Simulation summary

According to r2SCAN, the complex formed by a zinc-on-gallium antisite and a silicon-for-gallium substitution (ZnGa–SiGa) in ZnGaInO4 (space group No. 10) (row-ordered Ga/Zn, charge state 0) (remark: such values missed their lab check, which had only other elements) has an initial-state Zn 2p binding-energy shift from the perfect crystal (one atom 1.6 Å from the defect's centre) of -0.08 eV, an initial-state Zn 2p binding-energy shift from the perfect crystal (one atom 2.8 Å from the defect's centre) of 0.04 eV, an initial-state Zn 2p binding-energy shift from the perfect crystal (one atom 2.9 Å from the defect's centre) of -0.21 eV, an initial-state Ga 2p binding-energy shift from the perfect crystal (one atom 3.6 Å from the defect's centre) of -0.20 eV, an initial-state Zn 2p binding-energy shift from the perfect crystal (one atom 4.3 Å from the defect's centre, the lower in value of 2 sorts there) of -0.27 eV and an initial-state Zn 2p binding-energy shift from the perfect crystal (one atom 4.3 Å from the defect's centre, the higher in value of 2 sorts there) of 0.28 eV. At the r2SCAN level, Hf0.5Zr0.5O2:Y (Pca2₁, 6.25% cation-site substitution, 1.56% of O sites vacant for charge balance) (on a (111) polar-phase template at +2% epitaxial strain, in its own energetically favored orientation, one Hf15Zr15Y2O63 quasirandom configuration) (remark: not checked against measurements) shows an energy relative to the polar Pca21 film of 0.0 meV per formula unit. At the a mean-field microkinetic model on RPBE//rev-vdW-DF2 (worse than guessing on published processes) level, thermally driven atomic layer deposition of ruthenium on its own (0001) surface from consecutive Ru(cod)(CO)3, CH3CH2I and H2 doses (doses: 10 Pa for 2 s then 100 Pa for 10 s then 100 Pa for 10 s, with 5 s purges, cod: 1,5-cyclooctadiene) (remark: this model missed its lab check; the model has no sink for the precursor's carbon, so any that stays limits growth; no growth of Ru, with solid C favoured; that may be false, as this functional puts deposition too far uphill) shows a net Ru growth per cycle (200 °C) of 0.00 atoms/nm² and a net Ru growth per cycle (300 °C) of 0.00 atoms/nm². According to r2SCAN, a molecule of O2 occupying an interstice of the amorphous Ga2O3 network (charge state 0, triplet O2, neither O atom bonded to a metal) (remark: a learned potential made the glass) has a O-O bond length of 1.204 Å, a highest harmonic wavenumber of the defect's atoms, with the host held of 1610 cm-1 and a mean Bader charge of that O of -0.03 e. According to binary-encounter-Bethe (BEB) theory on Hartree-Fock orbitals with an ωB97M-V threshold, gaseous TaF3 (name: tantalum trifluoride) (remark: not checked against measurements; Hartree-Fock's electronic state may differ from DFT's) has an electron-impact ionization rate coefficient (Maxwellian electrons, kT = 2 eV) of 3.6e-16 m³/s, an electron-impact ionization rate coefficient (Maxwellian electrons, kT = 3 eV) of 2e-15 m³/s, an electron-impact ionization rate coefficient (Maxwellian electrons, kT = 5 eV) of 9.5e-15 m³/s and an electron-impact ionization rate coefficient (Maxwellian electrons, kT = 10 eV) of 4.3e-14 m³/s. According to HSE06-D3(BJ)//r2SCAN+rVV10, the reaction O-AlMeCl* + H2O → O-AlCl(OH)* + CH4 (co-reactant's ligand exchange; following O-H* + AlMe2Cl → O-AlMeCl* + CH4; the grafted Al is bonded to one O and one OH of the surface) on OH-terminated α-cristobalite SiO2(101), 4.9 single SiOH/nm² (surface supercell of 1.63 nm²) (remark: not checked against measurements) has an adsorption energy before reaction (negative if bound) of -1.10 eV, a reaction energy (from the separated reactants to the separated products) of -1.37 eV, a reaction energy (from the separated reactants to the separated products, at the best site found) of -1.55 eV, a reaction energy (from the separated reactants to the adsorbed products, before desorption) of -1.55 eV and a desorption energy of the gaseous product of 0.17 eV. According to rev-vdW-DF2, the dissociation of adsorbed AlFI2 into adsorbed AlI2 and F on the Al/Co-terminated CoAl(110) surface (remark: this method missed its lab check; the barrier may be too low, as DFT didn't follow the whole path) has an energy of the transition state relative to the gas-phase reactant of -1.70 eV. At the PBEsol level, ferroelectric ZrO2 (space group Pca2_1) with aluminum on 12.5% of the cation sites filling contiguous a-normal cation layers in succession and compensated by vacancies on 3.12% of the oxygen sites (at zero stress, Zr28Al4O62 supercell without domain walls, tensor axes: 1 long axis, 3 along P (P = 0 in fluorite)) (remark: not checked against measurements; the polar phase is strongly distorted) shows a piezoelectric constant d33 of -4.9 pm/V, a piezoelectric constant d31 of 10.0 pm/V, a piezoelectric constant d32 of -12.8 pm/V, a piezoelectric constant d15 of 0.1 pm/V, a piezoelectric constant d24 of 19.9 pm/V and a piezoelectric constant d33,f of a clamped film (along c) of -5.65 pm/V. According to scalar-relativistic Hartree-Fock, an isolated pair of neutral C and Ca atoms (lowest electronic state found, head-on collision, by centre-of-mass energy) (remark: not checked against measurements) has a distance of closest approach (at 1000 eV) of 0.3217 Å and a distance of closest approach (at 3000 eV) of 0.1925 Å. According to RPA@PBEsol//r2SCAN+rVV10, BCl3 adsorbed on bare monoclinic ZrO2(-111) (coverage 0.75 per nm², intact) (remark: not checked against measurements) has an adsorption energy (negative if bound) of -2.64 eV. At the ωB97M-V//r2SCAN+rVV10 with a CCSD(T) cluster correction level, the reaction SiH2(g) + H* → SiH3* (insertion in a surface bond) at a surface Si atom on H-covered Si0.5Ge0.5(001)-2×1, strained to the lattice of Si (−2.0%) (2.36 nm² cell) (remark: not checked against measurements; a structure isn't fully relaxed; one random arrangement of the alloy) shows a reaction energy (from the separated reactants to the product) of -2.74 eV. At the HSE06-D3(BJ)//r2SCAN+rVV10 with a ωB97M-V cluster correction level, the reaction SiF4(g) → SiF3* + F* (dissociative adsorption) at the two atoms of one dimer (bare Si and bare Si) on otherwise H-terminated Si(001)-(2×1) (simulation cell of area 2.36 nm²) (remark: not checked against measurements) shows an adsorption energy before reaction (negative if bound) of -0.29 eV and a reaction energy (from the separated reactants to the product) of -2.03 eV. According to harmonic transition-state theory on r2SCAN+rVV10//rev-vdW-DF2, *Mo(CH2CHCH2) + *O → *Mo(CH2CHCH) + *OH on Mo(110) (remark: the same calculation in rev-vdW-DF2 missed its lab check on barriers) has a log10 of the forward rate constant in s⁻¹ (200 °C, per site at unit coverages) of 0.1, a log10 of the forward rate constant in s⁻¹ (300 °C, per site at unit coverages) of 2.3, a log10 of the forward rate constant in s⁻¹ (400 °C, per site at unit coverages) of 3.9 and a log10 of the backward rate constant in s⁻¹ (300 °C, per site at unit coverages) of 9.8. According to LAK on r2SCAN geometries, a Zn atom (neighbours O at 1.92, 1.94, 1.98 and 2.08 Å; nearest metal Ga at 2.90 Å; 6.51 Å from the defect) at an O vacancy holding one H (charge 0; as H on metal; the missing O was bonded to 2 Ga and 1 Zn; nearest metals Zn at 1.6 Å, Ga at 1.9 Å, Ga at 2.2 Å, Zn at 3.3 Å and Zn at 3.6 Å) in amorphous ternary oxide containing gallium and zinc in a mole ratio of 2 to 1 (remark: not checked against measurements; a learned potential made the glass; the isotropic part lacks core polarization; this form is never the stable one in HSE06) has an isotropic ⁶⁷Zn hyperfine coupling of 8.6 MHz, a principal ⁶⁷Zn hyperfine value (smallest in size) of 7.8 MHz, a principal ⁶⁷Zn hyperfine value (middle in size) of 7.9 MHz and a principal ⁶⁷Zn hyperfine value (largest in size) of 9.9 MHz. At the optB88-vdW//rev-vdW-DF2 level, the elementary step Si2H6* → SiH3SiH2* + H* on the Ni-terminated (100) surface of δ-Ni2Si (axes b < a < c) (remark: the same calculation in rev-vdW-DF2 missed its lab check; it probably has a faster way to split) shows an activation barrier from the adsorbed reactant of 0.04 eV and an energy of the transition state relative to the gas-phase reactant of -2.67 eV. According to HSE06, a regular O atom near the interface of amorphous HfO2 on amorphous InGaZn4O7 (0.6 Å into the amorphous InGaZn4O7 from interface 1, total charge +1, reaction: O-H → H on another O, sought towards the channel's middle) (remark: one path at one site in one model; not checked against measurements) has a forward barrier of 0.09 eV, a reverse barrier of 0.14 eV and a reaction energy (final less initial state) of -0.06 eV.